Calculated properties

| crystal | space group | system | method | remark | result |
|---|---|---|---|---|---|
| cubic BN | - | complex formed by a C-on-B substitution and a Si-on-B substitution, charge 0, atom: N with 1 C at 1.53 Å, 2 B at 1.53 Å and 1 Si at 1.70 Å, 1.5 Å from the defect | HSE06 ΔSCF on r2SCAN geometries | such values missed their lab check | core-level N 1s binding-energy shift (relative to the perfect crystal) 0.38 eV |
| ScF3(100) at its sixfold site | - | reaction Sc* + F* + H(Me2amd)(g) → Sc(Me2amd)* + HF(g) (Me2amd = N,N'-dimethylacetamidinate) at a top Sc atom (originally bonded to 6 F), 1.62 nm² cell | RPBE//r2SCAN+rVV10 | not checked against measurements | reaction energy of the ligand's uptake 0.68 eV |
| Pd at the coincidence-site interface formed by Cu(111) and wurtzite-type AlN(0001) with Al termination | - | solute coverage 1 atom per 0.72 nm², 13:9 coincidence cell, 13.9° rotation, AlN strained -2.2% and -2.2% | DFT-r2SCAN | this method missed its lab check; an idealized interface, with no sites tried inside the AlN; the conductor would break within itself first | Rice-Wang change in the work of separation per solute atom (negative if embrittling) (solute on the Cu fracture surface) 0.21 eV; change in the work of separation per area (solute on the Cu fracture surface) 0.05 J/m² |
| gas-phase oxidative addition RhCp(CO) + SiHCl3 → RhH(SiCl3)Cp(CO) | - | - | ωB97M-V//ωB97X-D3(BJ) | this method missed its lab check on transition metals' reaction enthalpies | reaction enthalpy at 298 K -233.5 kJ/mol; Gibbs energy of reaction at 100 °C and 1 bar -164.1 kJ/mol; Gibbs energy of reaction at 200 °C and 1 bar -144.7 kJ/mol; Gibbs energy of reaction at 300 °C and 1 bar -125.3 kJ/mol; Gibbs energy of reaction at 400 °C and 1 bar -106.0 kJ/mol |
| AlCl3* on Al-terminated D0₂₃ (tI16) ZrAl3(110) | - | - | detailed balance with unit sticking on RPBE//rev-vdW-DF2 | the same calculation in rev-vdW-DF2 missed its lab check on binding energies | log10 of the desorption rate constant in s⁻¹ (200 °C) 2.5; log10 of the desorption rate constant in s⁻¹ (300 °C) 4.9; log10 of the desorption rate constant in s⁻¹ (400 °C) 6.5 |
| ordered Ga$_{0.75}$Al$_{0.25}$P | P-43m | Ti-on-Ga substitution, atomically ordered alloy | r2SCAN with HSE06 band edges | a further charge may be stable; this method missed its lab check | highest stable charge 1 e; lowest stable charge -1 e |
| amorphous In-Ga-Zn oxide (In:Ga:Zn = 5:1:3) | - | O atom (bonded to 4 In; 3.62 Å from the defect) at an O vacancy holding one H (charge +1; as H on metal; the missing O was bonded to 2 In and 2 Zn; nearest metals In at 1.9 Å, Zn at 2.0 Å, Zn at 2.4 Å, In at 2.6 Å and Ga at 3.5 Å) | DFT-r2SCAN | not checked against measurements; a learned potential made the glass; without the cell's charged background, about 0.2 eV higher per unit of positive charge; with the core hole its sign may differ | initial-state O 1s binding-energy shift (relative to its element's mean in the defect-free film) -0.19 eV; initial-state O 1s binding-energy shift (relative to the same atom without the defect) -0.04 eV |
| c-[C(CHCH)CH(O)CHCHCH]* + O* → c-[C(CHC)CH(O)CHCHCH]* + OH* on Rh(100) | - | - | RPBE//rev-vdW-DF2 | - | activation barrier from the separately adsorbed reactants 0.85 eV |